ωB97X-D3(BJ) predicts that gaseous IrH(SiH2Cl)Cl(PF3)3 has a μ of 2.02 D.

ωB97M-V//r2SCAN+rVV10 predicts that the reaction Hf(C2H5)3* + F* + Zn(C2H5)2(g) → Hf(C2H5)4* + ZnF(C2H5)(g) at a top Hf atom (originally bonded to 6 F) on HfF4(-111) surface (surface area of 1.78 nm² per cell) (remark: not checked against measurements) has a ΔE_uptake of the ligand of 1.68 eV.

r2SCAN+rVV10 predicts that polar o-Hf0.75Zr0.25O2 with 6.25% of the cations replaced by Sc and 1.56% of the O sites left vacant as compensation (zero external stress, single Hf23Zr7Sc2O63 SQS cell, concerted ferroelectric switching via tetragonal geometry) (remark: not checked against measurements) has an activation barrier for ferroelectric switching of 56.3 meV per formula unit, an energy offset of the reversed-polarization state from the starting state, without dopant migration of 6.0 meV per formula unit and a ferroelectric polarization P_s along c, half of the total reversal 2P_s of 50.3 μC cm⁻².

r2SCAN ΔSCF on r2SCAN+rVV10 geometries predicts that a C atom (in C7H11NZr; bonded to 3 H and N; one of 2 alike) of the adsorbed product of the step O-H* + O-Zr(C5H5)(NMe2)2* → (O)2Zr(C5H5)(NMe2)* + HNMe2 (earlier: ZrCp(NMe2)3 binds at O-H and loses NMe2 as HNMe2) on hydroxylated monoclinic HfO2(-111) surface (2.3 terminal OH/nm², 2.3 bridging OH/nm²) (0.76 nm⁻² coverage) (remark: not checked against measurements; the product may have lower forms) has a XPS chemical shift of C 1s relative to carbon bonded to 3 H and N in gaseous cyclopentadienyl tris(dimethylamino)zirconium of -0.47 eV, an initial-state part of the C 1s shift (relative to C bonded to 3 H and N in gaseous ZrCp(NMe2)3) of 0.56 eV and a screening part of the C 1s XPS binding-energy shift relative to C bonded to 3 H and one N in gas-phase CpZr(NMe2)3 of -1.03 eV.

r²SCAN predicts that an Ga atom inserted into amorphous ZrO2 (net charge +3, mean of per-cell minimum-energy sites) (remark: a learned potential made the glass) has an electrons lost by Ga according to Bader charge analysis of 1.97 e and a M_tot of 0.0 μ_B.

detailed balance with unit sticking on rev-vdW-DF2 predicts that AlH2(iPr-amd) adsorbed on Al-terminated θ-CuAl2(001) (iPr-amd: N,N'-diisopropylacetamidinate) (remark: this method missed its lab check on binding energies) has a log10 of the thermal desorption rate constant k_des in s⁻¹ at 200 °C of 1.8.

r2SCAN+rVV10 on rev-vdW-DF2 geometries gives an ordered monolayer of the carboxylic acid C5H10O2 (R-COOH → RCOO* + ½ H2, R = butyl) on clean tantalum (110) surface (grafting density 3.72 molecules/nm², 2 per simulation cell) (remark: this kind of calculation missed its lab check; such changes were mostly too negative; a carboxylate has bent over, and binds through its carbon too) an overlayer-induced change in work function ΔW of -1.52 eV.

binary-encounter-Bethe (BEB) theory on G0W0 levels//ωB97X-D3(BJ) gives gaseous S(OH)(OiPr) (name: hydroxo(isopropoxo)sulfur) (remark: not checked against measurements) an electron energy at the peak of the ionisation cross section of 78 eV.